Calculated properties

Crystal  Space group  Case  Functional  Remark  Energy difference ΔE with respect to the Amm2 phase [meV/atom]
cubic perovskite BTO  -  -  SevenNet-0 (machine-learned potential)  -  13.27
Pb2ZrTiO6  P4mm  -  PBE  doubtful: it includes the strain energy of another functional's geometry  -11.85
cubic PZO  Pm-3m  -  PBEsol  -  44.72
NaLaZr2O6  Fm-3m  -  LDA  -  112.1
NbSe2F  P4/mmm  -  PBE  doubtful: it includes the strain energy of another functional's geometry  -7.60
Sr2ZrTiO6  I4/m  -  PBE+U  doubtful: it includes the strain energy of another functional's geometry  -31.52
AuGa3  Fm-3m  -  r2SCAN+SOC  doubtful: it includes the strain energy of another functional's geometry  85.98
KLaTi2O6  P4/mmm  started as Cm  PBEsol  -  0.00
BaSrZr2O6  P4/mmm  -  r²SCAN  doubtful: it includes the strain energy of another functional's geometry  -0.14
SrZrO3  P4mm  -  MACE-MPA-0 (machine-learned potential)  -  -1.14
Ba2SnTiO6  P4mm  -  SevenNet-0 (machine-learned potential)  -  -1.83
Sr2ZrPbO6  I4/m  -  PBE  doubtful: it includes the strain energy of another functional's geometry  -56.15
TaW  R-3m  -  PBEsol  doubtful: it includes the strain energy of another functional's geometry  489.1
Ba2BiTaO6  Amm2  space group Cm before optimization  PBEsol  -  0.00
KAlZr2O6  Amm2  space group Cm before optimization  PBEsol  -  0.00